Simulation summary

With r²SCAN, we obtain for Sc-site Co at the commensurate Al₃Sc(111)/TaN(0001) heterointerface, with TaN in the WC structure type and N-terminated (substituting on the most open Sc site, one solute atom per 0.87 nm², matched at 1:4 surface cells, rotated by 0°, TaN strained by -1.6% and -1.6%) (remark: not checked against measurements; an idealized interface, with no sites tried inside the TaN) a segregation energy from a substitutional site in bulk Al3Sc (negative if bound) of -0.37 eV.
With r²SCAN, we obtain for substitutional Mo on the Al sublattice at the Σ3 (112)/[11̄0] STGB in L1_2 Al₃Sc (substituting for Al 3.4 Å from the boundary plane, one solute atom per 1.64 nm²) (remark: not checked against measurements) a segregation energy from a substitutional site in bulk Al3Sc (negative if bound) of 0.10 eV.
With r²SCAN, we obtain for Ti substituting for Al at the coincidence interface of Al3Sc(111) with Ti(0001) (substituting for Al 3.6 Å from the interface plane, one solute atom per 0.87 nm², matched at 1:4 surface cells, rotated by 0°, Ti strained by -1.6% and -1.6%) (remark: not checked against measurements; an idealized interface, with no sites tried inside the Ti) a segregation energy from a substitutional site in bulk Al3Sc (negative if bound) of -0.05 eV.
With RPBE, we obtain for Ti substituting for Sc at the coincidence interface of Al₃Sc(111) with Si-terminated 3C-SiC(111) (one solute atom per 1.16 nm², matched at 4:13 surface cells, rotated by 13.9°, SiC strained by 4.1% and 4.1%) (remark: not checked against measurements; an idealized interface, with no sites tried inside the SiC) a segregation energy from a substitutional site in bulk Al3Sc (negative if bound) (most stable site) of -0.73 eV.
Calculations on Ti replacing Al at the coincidence interface between Al₃Sc(111) and Ru(0001) (one solute atom per 0.87 nm², matched at 3:13 surface cells, rotated by 16.1°, Ru strained by 2.7% and 2.7%) with RPBE (remark: not checked against measurements; an idealized interface, with no sites tried inside the Ru) yield a segregation energy from a substitutional site in bulk Al3Sc (negative if bound) (most stable site) of -0.44 eV.
Calculations on substitutional S on the Al sublattice at the Al₃Sc(111)/N-terminated wurtzite AlN(0001̄) coincidence interface (substituting on the most open Al site, one solute atom per 1.16 nm², matched at 4:13 surface cells, rotated by 13.9°, AlN strained by 3.2% and 3.2%) with r²SCAN (remark: not checked against measurements; an idealized interface, with no sites tried inside the AlN; the solute relaxes over 1 Å off that site) yield a segregation energy from a substitutional site in bulk Al3Sc (negative if bound) of -2.05 eV.